When tricarbonyl(trimethylenemethane)ruthenium adsorbed on a full inhibitor layer of pyridine (bound by pyridine → pyridine*; 2.5 per nm²), less one molecule per cell, on bare (0001) face of ruthenium (1.57 nm² supercell, gas pressure 10 Pa) is calculated with transition-state theory on optB88-vdW//r2SCAN+rVV10 (remark: not checked against measurements; with estimated vibrations), the log10 of the equilibrium fractional coverage by the intact molecule at 250 °C, ignoring reactions is 0.0.
We ran transition-state theory on rev-vdW-DF2//r2SCAN+rVV10 on triethylaluminium adsorbed on a full inhibitor layer of aniline (bound by aniline → C6H6N* + ½ H2; 2.0 per nm²), less one molecule per cell, on bare W(110) (1.48 nm² cell, gas at 10 Pa) (remark: not checked against measurements; with estimated vibrations) and found that its log10 of the equilibrium fractional coverage by the intact molecule at 250 °C, ignoring reactions is 0.0.
When HfCl4 adsorbed on a full inhibitor layer of 1,3-diisopropylimidazol-2-ylidene (bound by IiPr + H* → C9H17N2*; 0.7 per nm²) on OH-terminated amorphous SiO2 (4.1 OH nm⁻²) (1.45 nm² supercell, gas pressure 10 Pa) is calculated with transition-state theory on rev-vdW-DF2//r2SCAN+rVV10 (remark: not checked against measurements; one patch of a glass that a learned potential made; the slab has a lower form; with estimated vibrations), the log10 of the equilibrium fractional coverage by the intact molecule at 250 °C, ignoring reactions is 0.0.
When SiH2I2 adsorbed on a full inhibitor layer of butanethiol (bound by BuSH → C4H9S* + ½ H2; 6.1 per nm²) on bare (111) face of copper (1.48 nm² supercell, gas pressure 10 Pa) is calculated with transition-state theory on r2SCAN+rVV10 (remark: not checked against measurements; with estimated vibrations), the log10 of the equilibrium fractional coverage by the intact molecule at 400 °C, ignoring reactions is -11.7.
When RuO4 adsorbed on a full inhibitor layer of butylamine (bound by BuNH2 → C4H11N*; 1.7 per nm²), less one molecule per cell, on amorphous Si3N4 with surface densities of 4.3 NH2 and 4.3 NH per nm² (1.16 nm² supercell, gas pressure 10 Pa) is calculated with transition-state theory on r2SCAN+rVV10 (remark: not checked against measurements; a better pose may have been missed; one patch of a glass that a learned potential made; the adsorbed precursor is ionized, so this holds only at about one per cell; the slab has a lower form; with estimated vibrations), the log10 of the equilibrium fractional coverage by the intact molecule at 250 °C, ignoring reactions is -3.0.
We ran transition-state theory on optB88-vdW//r2SCAN+rVV10 on GaCl3 adsorbed on a full inhibitor layer of aniline (bound by aniline → C6H6N* + ½ H2; 2.6 per nm²), less one molecule per cell, on bare (110) face of molybdenum (1.54 nm² supercell, gas pressure 10 Pa) (remark: not checked against measurements; with estimated vibrations) and found that its log10 of the equilibrium fractional coverage by the intact molecule at 250 °C, ignoring reactions is 0.0.
When 1,2-ethanedithiol adsorbed on OH-terminated amorphous Al2O3 (7.2 OH nm⁻²) (1.11 nm² supercell, gas pressure 10 Pa) is calculated with transition-state theory on r2SCAN+rVV10 (remark: not checked against measurements; one patch of a glass that a learned potential made; the slab has a lower form), the log10 of the equilibrium fractional coverage by the intact molecule at 250 °C, ignoring reactions is -4.5.
We ran transition-state theory on optB88-vdW//r2SCAN+rVV10 on HfCl4 adsorbed on a full inhibitor layer of pyridine (bound by pyridine → C5H4N* + ½ H2; 4.5 per nm²), less one molecule per cell, on bare TiN(100) (1.78 nm² cell, gas at 10 Pa) (remark: not checked against measurements; with estimated vibrations) and found that its log10 of the equilibrium fractional coverage by the intact molecule at 250 °C, ignoring reactions is -5.0.
When bis(tert-butylimido)bis(dimethylamido)molybdenum adsorbed on amorphous WO3 with 4.1 OH per nm² (a model of tungsten's native oxide) (1.46 nm² cell, gas at 10 Pa) is calculated with transition-state theory on rev-vdW-DF2//r2SCAN+rVV10 (remark: not checked against measurements; one patch of a glass that a learned potential made), the log10 of the equilibrium fractional coverage by the intact molecule at 250 °C, ignoring reactions is -7.6.
We ran transition-state theory on optB88-vdW//r2SCAN+rVV10 on tetrakis(dimethylamido)hafnium adsorbed on a full inhibitor layer of bis(dimethylamino)dimethylsilane (bound by SiMe2(NMe2)2 → SiC6H17N2* + ½ H2; 1.2 per nm²), less one molecule per cell, on bare (111) face of platinum (1.67 nm² supercell, gas pressure 10 Pa) (remark: not checked against measurements; with estimated vibrations) and found that its log10 of the equilibrium fractional coverage by the intact molecule at 250 °C, ignoring reactions is 0.0.
We ran transition-state theory on optB88-vdW//r2SCAN+rVV10 on bis(acetylacetonato)dicarbonylruthenium adsorbed on AlN(0001) with every outermost Al atom capped, 75% by NH2 and 25% by NH3 (1.00 nm² supercell, gas pressure 10 Pa) (remark: not checked against measurements; crowded by its periodic images; the polar slab has an unscreened field) and found that its log10 of the equilibrium fractional coverage by the intact molecule at 250 °C, ignoring reactions is -7.0.
When trimethylaluminium adsorbed on OH-terminated amorphous HfO2 (6.7 OH nm⁻²) (1.19 nm² supercell, gas pressure 10 Pa) is calculated with transition-state theory on r2SCAN+rVV10 (remark: not checked against measurements; one patch of a glass that a learned potential made), the log10 of the equilibrium fractional coverage by the intact molecule at 250 °C, ignoring reactions is -0.1.
When tetrakis(tert-butoxo)hafnium adsorbed on amorphous Ta2O5 with 4.7 OH per nm² (1.27 nm² cell, gas at 10 Pa) is calculated with transition-state theory on r2SCAN+rVV10 (remark: not checked against measurements; crowded by its periodic images; one patch of a glass that a learned potential made; the slab has a lower form), the log10 of the equilibrium fractional coverage by the intact molecule at 250 °C, ignoring reactions is 0.0.
When bis(ethylcyclopentadienyl)ruthenium adsorbed on a full inhibitor layer of butanethiol (bound by BuSH + OH* → C4H9S* + H2O; 3.0 per nm²) on hydroxylated monoclinic ZrO2(-111) with 4.5 bridging OH nm⁻² (1.33 nm² supercell, gas pressure 10 Pa) is calculated with transition-state theory on rev-vdW-DF2//r2SCAN+rVV10 (remark: not checked against measurements; with estimated vibrations), the log10 of the equilibrium fractional coverage by the intact molecule at 250 °C, ignoring reactions is -8.0.